Within HSE06 (relaxed in HSE06), hydrogen interstitial in low-density a-InGaZnO4 with a density of 5.53 g cm⁻³ (remark: a learned potential made the glass; the activation energy is too high, to judge by measurements) is found to have a SD across samples of the long-range migration barrier (from the deepest site), charge +1 of 0.09 eV.